First-principles data

## CaEuFe4Si4 (Cmmm), ε_biax = -3% in the (010) plane
SCAN+rVV10 results
remark: doubtful: the average over energy may be far from the value at the Fermi level itself, and can even change the other way
density of states within about 0.2 eV of the Fermi energy: 0.861 states/eV per atom

## YMn2B2 (I4/mmm)
SCAN+rVV10 results
density of states within about 0.2 eV of the Fermi energy: 0.409 states/eV per atom
degree of spin polarisation around E_F: -17.94 %
maximum site-projected spin moment: 2.285 Bohr magnetons

## CuGe2As3 (Imm2)
DFT (LDA) results
remark: doubtful: the average over energy may be far from the value at the Fermi level itself, and can even change the other way
density of states within about 0.2 eV of the Fermi energy: 0.123 states/eV per atom

## In2B3N4As (Imm2), ε_biax = +1.5% in the (001) plane
N12 results
remark: doubtful: the k-mesh, or the interpolation on it, may be too coarse
density of states within about 0.2 eV of the Fermi energy: 0.228 states/eV per atom

## Cr3Cu7 (C2/m)
DFT (PBEsol) results
remark: not the ground state
density of states within about 0.2 eV of the Fermi energy: 0.570 states/eV per atom
degree of spin polarisation around E_F: 5.10 %
maximum site-projected spin moment: 3.125 Bohr magnetons

## PdTl2F5 (P4/mmm)
OFR2 results
density of states within about 0.2 eV of the Fermi energy: 0.068 states/eV per atom

## Fe3Co4Ga (P4/mmm)
BEEF-vdW results
density of states within about 0.2 eV of the Fermi energy: 0.521 states/eV per atom
degree of spin polarisation around E_F: -36.93 %
maximum site-projected spin moment: 2.781 Bohr magnetons
magneto-crystalline anisotropy energy per atom (positive values indicate an easy axis): -0.008 meV per atom
magneto-crystalline anisotropy energy (MAE) per volume (positive values favour an easy axis): -0.123 MJ/m³
μ_orb of the most magnetic element: 0.055 Bohr magnetons

## Y4CNS2 (P2/m)
DFT (LDA) results
density of states within about 0.2 eV of the Fermi energy: 0.222 states/eV per atom